Calculated properties

According to PBEsol, HfTiSi (space group P4/nmm) has a D(E) averaged from about 0.2 eV below to about 0.2 eV above EF of 0.797 states/eV per atom, a polycrystalline shear modulus in the Voigt-Reuss-Hill approximation of 69.54 GPa, a VRH-averaged elastic modulus E of 180.3 GPa, a C11 of 186.1 GPa, a C12 of 141.8 GPa and a C13 of 92.93 GPa.
At the HISS level, BaScAl (space group P4/nmm) (on the lattice of BaScSn) shows a D(E) averaged from about 0.2 eV below to about 0.2 eV above EF of 0.193 states/eV per atom.
At the HSE12s level, tetragonal AsSiSrZn2 (space group I4mm) shows a D(E) averaged from about 0.2 eV below to about 0.2 eV above EF of 0.347 states/eV per atom.
According to PBEsol, La2RuGe (space group Amm2) has a D(E) averaged from about 0.2 eV below to about 0.2 eV above EF of 0.699 states/eV per atom, a mean Fermi speed of 3.287 10⁵ m/s, a polycrystalline shear modulus in the Voigt-Reuss-Hill approximation of 19.47 GPa, a VRH-averaged elastic modulus E of 53.38 GPa, a VRH Poisson's ratio of 0.371 and a longitudinal wave speed cL in a polycrystal of 3.495 km s⁻¹.
At the PBEsol level, cubic Ag4NbPt (space group F-43m) (in the NbPtCu4 lattice) shows a D(E) averaged from about 0.2 eV below to about 0.2 eV above EF of 0.580 states/eV per atom.
At the r²SCAN+SOC level, orthorhombic MgNiSc (space group Cmcm) shows a D(E) averaged from about 0.2 eV below to about 0.2 eV above EF of 0.677 states/eV per atom.
According to MS-PBEl, Ca3AuN (space group Pm-3m) (-1.2% uniaxial strain along [001]) has a D(E) averaged from about 0.2 eV below to about 0.2 eV above EF of 0.532 states/eV per atom, a strain energy of 1.191 meV atom⁻¹ and a uniaxial tensile stress (negative in compression) of -1.246 GPa.
At the r²SCAN level, monoclinic CN3Ta3Ti (space group Pm) shows a D(E) averaged from about 0.2 eV below to about 0.2 eV above EF of 0.531 states/eV per atom.
At the HISS level, orthorhombic dicobalt nitride (Co2N) (space group Pnnm) (remark: doubtful: it relaxed to a cell whose proportions differ from the given one's by over 8%) shows a D(E) averaged from about 0.2 eV below to about 0.2 eV above EF of 0.380 states/eV per atom.
According to r²SCAN+rVV10, tetragonal FeZn2Zr3 (space group P4/mmm) has a D(E) averaged from about 0.2 eV below to about 0.2 eV above EF of 0.590 states/eV per atom, a DOS spin polarization near EF of 9.37 % and a largest on-site spin moment of 1.726 μB.
According to r²SCAN, orthorhombic CaPt2SrZn (space group Imm2) has a D(E) averaged from about 0.2 eV below to about 0.2 eV above EF of 0.402 states/eV per atom.
At the LDA+U level, trigonal As2BiGd3 (space group P-3m1) shows a D(E) averaged from about 0.2 eV below to about 0.2 eV above EF of 0.242 states/eV per atom, a DOS spin polarization near EF of 7.96 % and a largest on-site spin moment of 6.901 μB.
At the PBEsol level, tetragonal Cd4Co (space group I4/m) (+1.5% biaxial strain parallel to (001)) shows a D(E) averaged from about 0.2 eV below to about 0.2 eV above EF of 0.484 states/eV per atom, a strain energy of 1.778 meV atom⁻¹ and a half-trace of the in-plane stress tensor (compression negative) of 0.997 GPa.
At the MS0 level, tetragonal AgAsCu2Te4 (space group I-42m) (+1.6% biaxial strain parallel to (001)) shows a D(E) averaged from about 0.2 eV below to about 0.2 eV above EF of 0.210 states/eV per atom.
According to LDA+SOC, trigonal ordered PtS1.5Te0.5 (space group P3m1) (+3% (0001) biaxial strain, out-of-plane dimension fixed) has a D(E) averaged from about 0.2 eV below to about 0.2 eV above EF of 0.209 states/eV per atom.
According to r²SCAN-L, GaAuBi2 (space group R3m) (at 6 GPa) has a D(E) averaged from about 0.2 eV below to about 0.2 eV above EF of 0.406 states/eV per atom and a mean Fermi speed of 7.075 10⁵ m/s.
At the r²SCAN level, tetragonal tantalum monoxide (TaO) (space group P4/nmm) (+2.4% strain along the [001] axis, no transverse cell relaxation) shows a D(E) averaged from about 0.2 eV below to about 0.2 eV above EF of 0.650 states/eV per atom and a mean Fermi speed of 3.851 10⁵ m/s.
At the LDA level, monoclinic GaNbNi4 (space group C2/m) (+2% biaxial strain parallel to (010)) shows a D(E) averaged from about 0.2 eV below to about 0.2 eV above EF of 0.762 states/eV per atom.
According to HSE06, tetragonal Al3Ru (space group P4/nmm) (remark: doubtful: differences from other cells or methods may come from unequal k-meshes, smearings or other settings) has a D(E) averaged from about 0.2 eV below to about 0.2 eV above EF of 0.451 states/eV per atom.
At the WC level, CaLa2GeN (space group P4/mmm) shows a D(E) averaged from about 0.2 eV below to about 0.2 eV above EF of 0.475 states/eV per atom.
According to HSE06, orthorhombic AlNiZn (space group Imma) has a D(E) averaged from about 0.2 eV below to about 0.2 eV above EF of 0.307 states/eV per atom.
According to optB86b-vdW, L12 Pd3Pt (-2% biaxial strain parallel to (001)) has a D(E) averaged from about 0.2 eV below to about 0.2 eV above EF of 1.882 states/eV per atom, a strain energy of 7.731 meV atom⁻¹ and a half-trace of the in-plane stress tensor (compression negative) of -4.282 GPa.
At the r²SCAN level, monoclinic AsAuTe4 (space group C2/m) (+1.5% strain along the [100] axis, no transverse cell relaxation) shows a D(E) averaged from about 0.2 eV below to about 0.2 eV above EF of 0.512 states/eV per atom, a strain energy of 1.579 meV atom⁻¹ and a uniaxial tensile stress (negative in compression) of 1.237 GPa.
According to r²SCAN, rhombohedral CaGaNi2 (space group R-3m) has a D(E) averaged from about 0.2 eV below to about 0.2 eV above EF of 0.610 states/eV per atom, a mean Fermi speed of 4.502 10⁵ m/s, an orientationally averaged unscreened plasma frequency of 5.443 eV, a Drude plasma frequency for light polarized in the basal plane of 6.381 eV, a ħω_p,c of 2.731 eV and a direction-averaged ρλ of 9.650 10⁻¹⁶ Ω m².